## YInSc2Te2 in P4mm
WC results
density of states within about 0.2 eV of the Fermi level: 1.022 states/eV per atom